Computed values

3C-silicon carbide, Rh_C / DD-RSH-CAM / highest stable charge state 1 e / lower limit of the stable charge states 0.00 e
bixbyite indium oxide, Ba_In, on the 8a site with 6 O neighbours at a mean 2.18 Å / r²SCAN with HSE06 band edges (remark: a further charge may be stable; this method missed its lab check) / highest stable charge state 0.00 e / lower limit of the stable charge states -1 e
monoclinic HfO2 (space group P21/c), F on O's site, on the 4e site with 3 Hf + 1 O neighbours at a mean 2.19 Å / HSE06 (remark: this method missed its lab check) / highest stable charge state 1 e
α-quartz germanium dioxide, In_Ge / r²SCAN with HSE06 band edges (remark: this method missed its lab check) / highest stable charge state 3 e / lower limit of the stable charge states -1 e
germanium, P_i / HSE06 (remark: a lower state may be missing; this method missed its lab check) / highest stable charge state 1 e / lower limit of the stable charge states -1 e
rhombohedral germanium telluride, Y_Ge / r²SCAN+rVV10 with HSE06 band edges (remark: a further charge may be stable; this method missed its lab check) / highest stable charge state 1 e / lower limit of the stable charge states 0.00 e
silicon, Er_Si / r²SCAN with HSE06 band edges (remark: this method missed its lab check) / highest stable charge state 1 e / lower limit of the stable charge states -1 e
ordered Ge0.25Si0.75 (space group P-4m2), P_Si, an ordered alloy, on the 1c site with 4 Si neighbours at a mean 2.36 Å / HSE06 (remark: a further charge may be stable; this method missed its lab check) / highest stable charge state 1 e / lower limit of the stable charge states 0.00 e
GaAl7N8 (space group Cm), Cd on Al's site, an ordered alloy, on the 2a site with 4 N neighbours at a mean 1.90 Å / r²SCAN with HSE06 band edges (remark: a further charge may be stable; this method missed its lab check) / highest stable charge state 0.00 e / lower limit of the stable charge states -1 e
ordered Hf0.5Zr0.5O2 (space group P2_1), P_O, an ordered alloy, on the 2a site with 2 Zr + 1 Hf + 1 O neighbours at a mean 2.21 Å / DD-RSH-CAM (remark: a further charge may be stable; this method missed its lab check) / highest stable charge state 5 e / lower limit of the stable charge states -1 e
diamond (carbon), B_C / HSE06 (remark: not checked against measurements) / highest stable charge state 0.00 e / lower limit of the stable charge states -1 e
O_Sn in free-standing monolayer SnO / HSE06 / most positive stable charge state 1 e / lower limit of the stable charge-state range -2 e
2H-WS2 (space group P63/mmc), Co on W's site / DD-RSH-CAM (remark: this method missed its lab check) / highest stable charge state 0.00 e / lower limit of the stable charge states -2 e
zirconia (space group Pca2_1), Gd_Zr / r²SCAN with HSE06 band edges (remark: the carriers may be the host's own; a charge may not be stable; this method missed its lab check) / highest stable charge state 1 e
Ge on In's site beside a vacancy of Se in free-standing monolayer InSe / HSE06 / most positive stable charge state 1 e / lower limit of the stable charge-state range -1 e
cubic boron nitride, F_i / DD-RSH-CAM (remark: a lower state may be missing; this method missed its lab check) / highest stable charge state 1 e / lower limit of the stable charge states -1 e
ordered In0.75Al0.25As (space group P-43m), Fe_In, an ordered alloy / r²SCAN+rVV10 with HSE06 band edges (remark: this method missed its lab check) / highest stable charge state 0.00 e / lower limit of the stable charge states -1 e
α-silicon nitride (space group P31c), Pd_i / r²SCAN with HSE06 band edges (remark: a lower state may be missing; a further charge may be stable) / highest stable charge state 2 e
fluorite calcium fluoride, Na_Ca / HSE06 (remark: a lower state may be missing; a further charge may be stable; not checked against measurements) / highest stable charge state 1 e / lower limit of the stable charge states -1 e
rutile MgF2 (space group P42/mnm), P on F's site / HSE06 (remark: a further charge may be stable) / highest stable charge state 4 e / lower limit of the stable charge states -2 e
indium phosphide, Rh_In / DD-RSH-CAM (remark: a charge may not be stable) / highest stable charge state 2 e
ordered ZnSe0.25S0.75 (space group P-43m), As_Se, an ordered alloy / r²SCAN with HSE06 band edges (remark: this method missed its lab check) / highest stable charge state 1 e / lower limit of the stable charge states -1 e
zinc-blende InSb (space group F-43m), W on In's site / HSE06 (remark: a further charge may be stable; this method missed its lab check) / highest stable charge state 1 e / lower limit of the stable charge states 0.00 e
α-gallium oxide (space group R-3c), Mg_Ga / r²SCAN with HSE06 band edges (remark: this method missed its lab check) / highest stable charge state 1 e / lower limit of the stable charge states -1 e